Simulation summary

LDA run on BeCd₃S₄ (P4̄3m, cubic) finished: calculated widest gap near the Fermi level = 1.507 eV, calculated gap between filled and empty levels = 1.507 eV
OFR2 run on Ca₄Ag₁₆BiSb₃ (P4̄3m, cubic) finished: volume = 20 Å³/atom
r2SCAN+SOC run on Hf₂Ni₂Si₃ (P2₁/m, monoclinic), substitutional As on the Si site (As_Si) (3-fold site), on 1 of 12 sublattice sites finished: density of states within about 0.4 eV of the Fermi level = 0.398 states/eV per atom
LDA run on GeSi4C4Sn (Cm), neutral C vacancy (4-fold site), 30-atom cell, from the pure elements (remark: doubtful: it includes the strain energy of another functional's geometry) finished: defect formation energy = 3.3 eV
HSE run on Al2B4N5As (R3), neutral B interstitial, 48-atom cell, from the pure elements finished: defect formation energy = 2.6 eV
BEEF-vdW run on SrRh₃Zn₂ (P6/mmm, hexagonal) finished: density of states within about 0.4 eV of the Fermi level = 1.144 states/eV per atom
PET-MAD-S 1.6 (machine-learned potential) run on pyrite-type SnN₂, (001)-oriented surface, t_film = 7.6 Å finished: surface energy = 1.4 J/m2
TM run on CuHg₂AlSe₄ (I4̄, tetragonal) finished: volume = 25 Å³/atom
r²SCAN run on MgAg₂GeS₄ (I4̄, tetragonal), substitutional Ga on the Ge site (Ga_Ge), on 1 of 5 sublattice sites finished: substitution energy = -0.1 eV
rVV10 run on ordered Sn₀.₁₂₅Ge₀.₈₇₅Se (Pm, monoclinic), neutral Ge vacancy (V_Ge) (site 1 of 7), 32 atoms per supercell (remark: doubtful: the cells may differ in a second way, such as a distortion that only some of them made, so their differences needn't come from the stated change) finished: mean outward shift of the defect site's first shell of neighbours = 0.552 Å, largest shift of a host atom = 1.228 Å
rMS-RPBEl run on AgAlSTe (Cc, monoclinic) finished: volume = 26 Å³/atom
GGA-PBEsol run on TiTaW (P3m1, trigonal) finished: density of states within about 0.4 eV of the Fermi level = 1.147 states/eV per atom
r2SCAN+D4 run on BiSbSeTe₂ (R3̄m, rhombohedral), 2D slab, 3 monolayers (remark: doubtful) finished: ionization energy = 5.1 eV
r²SCAN run on ordered Hg₀.₂₅Zn₀.₇₅S₀.₇₅Se₀.₂₅ (R3m, rhombohedral), (112̄0)-oriented surface, t_film = 9.8 Å finished: ionization energy = 6.0 eV
BLYP run on ordered Sr₂Al₁.₅Ga₁.₅ (Amm2, orthorhombic) (remark: doubtful: it includes the strain energy of another functional's geometry) finished: energy of formation = -0.5 eV/atom
PET-MAD-S 1.6 (machine-learned potential) run on Hf₄VC₅ (I4/mmm, tetragonal) finished: volume = 12 Å³/atom
HSE run on Y4AuCu2Zn (R-3m) (remark: doubtful: it includes the strain energy of another functional's geometry) finished: energy of formation = -0.5 eV/atom
r²SCAN run on Al₄N₃P (P3m1, trigonal), (112̄0)-oriented surface, t_film = 6.5 Å finished: electron affinity = 3.1 eV
HSE run on silver tetrathioarsenate (I4̄2m, tetragonal), (100)-oriented surface, t_film = 14.1 Å finished: mean distance to the nearest neighbour = 2.297 Å, distance between the film's outermost nuclei = 14.37 Å, shortest distance between two atoms = 2.139 Å
r²SCAN run on La₂PdZnAs₂O₂ (P4̄m2, tetragonal), neutral Pd antisite on the As site (Pd_As), 32 atoms per supercell finished: mean outward shift of the defect site's first shell of neighbours = -0.024 Å, largest shift of a host atom = 0.179 Å
HLE17 run on Ti₃PdAl₂ (Cmmm, orthorhombic) finished: density of states within about 0.2 eV of the Fermi level = 1.041 states/eV per atom
GGA-PBEsol run on ZrCoBC (P4/nmm, tetragonal), (100)-oriented surface, t_film = 10.1 Å finished: surface energy = 3.2 J/m2
r²SCAN run on In3Ga4AlN8 (P3m1), neutral Ga vacancy (site 4 of 4), 48-atom cell finished: mean outward shift of the defect site's first shell of neighbours = 0.297 Å, largest shift of a host atom = 0.333 Å
vdW-DF2 run on Sr2Ag3ZnAl4 (C222), Au substituting for Ag (4-fold site), 1 in 9 finished: density of states within about 0.4 eV of the Fermi level = 0.474 states/eV per atom
SG4 run on SrLa₂Sn₂ (P4/mbm, tetragonal), (100)-oriented surface, t_film = 9.0 Å finished: density of states within about 0.2 eV of the Fermi level = 1.056 states/eV per atom
GGA-PBEsol run on barium monosulfide (R3̄m, rhombohedral), ε_biaxial = +0.8%, strain plane (111) finished: lattice constant a = 4.521 Å, lattice constant c = 10.90 Å
HSE run on wurtz-stannite Ag₂CdSiS₄, substitutional Pt on the Cd site (Pt_Cd), on 1 of 4 sublattice sites finished: substitution energy = 2.4 eV
r²SCAN run on Hf₅Rh₄Cu (P4/mmm, tetragonal), (110)-oriented surface, t_film = 6.9 Å finished: surface energy = 1.7 J/m2
rVV10 run on InSbS₂Se (P2₁/m, monoclinic), 2D slab, 1L nanosheet finished: ionization energy = 5.8 eV
r²SCAN run on Mg₃AuZn₂ (P4/mmm, tetragonal), (110)-oriented surface, t_film = 4.7 Å (remark: doubtful: the cells may differ in a second way, such as a distortion that only some of them made, so their differences needn't come from the stated change) finished: surface energy = 0.8 J/m2
HSE run on V2Cr3 (I4/mmm), neutral Cr vacancy (14-fold site), 25-atom cell finished: density of states within about 0.4 eV of the Fermi level = 0.610 states/eV per atom
PET-MAD-S 1.6 (machine-learned potential) run on Sr₃Al₁₁ (Immm, orthorhombic), neutral Al vacancy (V_Al) (5-fold site), aluminum-rich, 42 atoms/cell finished: defect formation energy = 0.9 eV